According to SCAN, Ag3 H4 Li1 Pt2 (C2, #5) (remark: doubtful: it includes the strain energy of another functional's geometry) has a formation energy referenced to the Immm phases of PtAg2H2 and PtLi2H2 of 11.57 meV atom⁻¹.